Computed values

- Al6Mg4O12S (#217): DFT-r2SCAN density 2.58 g/cm3, E_hull (compound itself excluded from the hull) 45 meV atom⁻¹, cohesive energy 5.92 eV atom⁻¹
- Ta8Sn (R-3): DFT-r2SCAN density 15.70 g/cm3, E_hull (compound itself excluded from the hull) 64 meV atom⁻¹, cohesive energy 7.45 eV atom⁻¹, DOS at E_F 1.24 per eV per atom
- Mg4Cu intermetallic (#87): DFT-r2SCAN density 2.75 g/cm3, E_hull (compound itself excluded from the hull) 44 meV atom⁻¹, cohesive energy 2.16 eV atom⁻¹, DOS at E_F 0.30 per eV per atom
- Li7Nb12O24 (lithium niobium oxide) (#2): DFT-r2SCAN density 5.49 g/cm3, E_hull (compound itself excluded from the hull) 75 meV atom⁻¹, cohesive energy 6.23 eV atom⁻¹, DOS at E_F 0.14 per eV per atom
- Ba4NaSb3O12 (#229): DFT-r2SCAN density 6.56 g/cm3, E_hull (compound itself excluded from the hull) -49 meV atom⁻¹, cohesive energy 4.92 eV atom⁻¹ [experimental value: density 6.65 g/cm³ (cubic)]
- In6ReO12 (indium rhenium oxide) (#148): DFT-r2SCAN density 7.57 g/cm3, E_hull (compound itself excluded from the hull) 42 meV atom⁻¹, cohesive energy 4.71 eV atom⁻¹
- V5Cr intermetallic (#65): DFT-r2SCAN density 6.51 g/cm3, cohesive energy 4.46 eV atom⁻¹, DOS at E_F 1.26 per eV per atom
- HoFeI (holmium iron iodide) (#166): r²SCAN+rVV10 density 7.41 g/cm3, E_hull (compound itself excluded from the hull) 76 meV atom⁻¹, DOS at E_F 0.35 per eV per atom
- Ti3CBi (#221): r²SCAN+rVV10 density 7.71 g/cm3, E_hull (compound itself excluded from the hull) 149 meV atom⁻¹, cohesive energy 5.47 eV atom⁻¹, DOS at E_F 0.92 per eV per atom
- Sc3GaO6 (Ia-3), no spin: r²SCAN+rVV10 density 4.41 g/cm3, cohesive energy 6.71 eV atom⁻¹
- rock-salt stannous telluride (#225), spin polarization neglected: r²SCAN+rVV10 density 6.46 g/cm3, cohesive energy 3.27 eV atom⁻¹, DOS at E_F 0.002 per eV per atom [experimental value: SnTe (Fm-3m): cohesive energy 2.94 eV per atom (heats of formation); SnTe (β, cubic, Fm-3m): density 6.445 g/cm³]
- Sn7WO16 (R-3): DFT-r2SCAN density 7.93 g/cm3, E_hull (compound itself excluded from the hull) 150 meV atom⁻¹, cohesive energy 4.94 eV atom⁻¹, DOS at E_F 0.11 per eV per atom
- LuYO2(O2) (Cm): DFT-r2SCAN density 7.22 g/cm3, E_hull (compound itself excluded from the hull) 15 meV atom⁻¹, cohesive energy 6.48 eV atom⁻¹
- CdAg2SiSeS3 (#8): DFT-r2SCAN density 4.79 g/cm3, E_hull (compound itself excluded from the hull) 25 meV atom⁻¹, cohesive energy 3.38 eV atom⁻¹
- ordered Cd0.5Zn0.5GeSb2 (#82): r²SCAN+rVV10 density 5.69 g/cm3, E_hull (compound itself excluded from the hull) 42 meV atom⁻¹, cohesive energy 2.79 eV atom⁻¹
- antiperovskite SnNd3N: DFT-r2SCAN density 7.50 g/cm3, E_hull (compound itself excluded from the hull) -22 meV atom⁻¹, DOS at E_F 0.58 per eV per atom
- V3Cr4 intermetallic (#160): DFT-PBEsol density 7.25 g/cm3, E_hull (compound itself excluded from the hull) 16 meV atom⁻¹, DOS at E_F 0.60 per eV per atom
- Ti4C3 (titanium carbide) (#12): r²SCAN+rVV10 density 4.71 g/cm3, E_hull (compound itself excluded from the hull) 115 meV atom⁻¹, cohesive energy 6.97 eV atom⁻¹, DOS at E_F 0.36 per eV per atom
- V5Ge3 (vanadium germanide) (#140): r²SCAN+rVV10 density 7.16 g/cm3, E_hull (compound itself excluded from the hull) -34 meV atom⁻¹, cohesive energy 5.05 eV atom⁻¹, DOS at E_F 0.34 per eV per atom
- KOs2O6 (I4122): r²SCAN+rVV10 density 6.73 g/cm3, E_hull (compound itself excluded from the hull) 42 meV atom⁻¹, cohesive energy 5.24 eV atom⁻¹, DOS at E_F 0.24 per eV per atom
- AlV3O9 (aluminum vanadium oxide) (#15): r²SCAN+U density 2.84 g/cm3, E_hull (compound itself excluded from the hull) 8 meV atom⁻¹
- Zn2SiSe4 (I-42m): DFT-r2SCAN density 4.69 g/cm3, E_hull (compound itself excluded from the hull) 12 meV atom⁻¹, cohesive energy 3.23 eV atom⁻¹
- lead hexafluorozirconate (#12): DFT-r2SCAN density 6.18 g/cm3, E_hull (compound itself excluded from the hull) -11 meV atom⁻¹, cohesive energy 5.25 eV atom⁻¹ [experimental value: PbZrF6 (Cmme): density 5.9 g/cm³]
- CsDyHgTe3 (cesium dysprosium mercury telluride) (#63): HSE06+D3 density 7.07 g/cm3, E_hull (compound itself excluded from the hull) -25 meV atom⁻¹
- Fe3Pd4 (C2/m): DFT-r2SCAN density 10.09 g/cm3, E_hull (compound itself excluded from the hull) 35 meV atom⁻¹, cohesive energy 4.45 eV atom⁻¹, DOS at E_F 0.53 per eV per atom
- Ta2N (P-3m1): DFT-r2SCAN density 15.60 g/cm3, E_hull (compound itself excluded from the hull) 121 meV atom⁻¹, cohesive energy 7.77 eV atom⁻¹, DOS at E_F 0.38 per eV per atom [experimental value: Ta2N (P63/mmc): density 15.6 g/cm³ (300 K, bulk material), cohesive energy 7.98 eV per atom (atomization enthalpy at 298 K, thermochemical cycle)]
- BaAg3F6 (barium silver fluoride) (#65): DFT-r2SCAN density 5.26 g/cm3, E_hull (compound itself excluded from the hull) 57 meV atom⁻¹, cohesive energy 3.64 eV atom⁻¹
- Ca4Se3 (calcium selenide) (#166): DFT-r2SCAN density 3.25 g/cm3, E_hull (compound itself excluded from the hull) 47 meV atom⁻¹, cohesive energy 4.22 eV atom⁻¹, DOS at E_F 0.13 per eV per atom
- UV2O6 (P-31m): DFT-r2SCAN density 7.01 g/cm3, E_hull (compound itself excluded from the hull) 1 meV atom⁻¹, cohesive energy 6.55 eV atom⁻¹
- GdIrCu intermetallic (#62): DFT-r2SCAN density 12.47 g/cm3, E_hull (compound itself excluded from the hull) 90 meV atom⁻¹, cohesive energy 5.48 eV atom⁻¹, DOS at E_F 0.46 per eV per atom
- Ag3Hf2F14 (silver hafnium fluoride) (#2): DFT-r2SCAN density 5.60 g/cm3, E_hull (compound itself excluded from the hull) 25 meV atom⁻¹, cohesive energy 4.52 eV atom⁻¹
- NdThCo4 (R3m): DFT-r2SCAN density 10.39 g/cm3, E_hull (compound itself excluded from the hull) 92 meV atom⁻¹, DOS at E_F 0.52 per eV per atom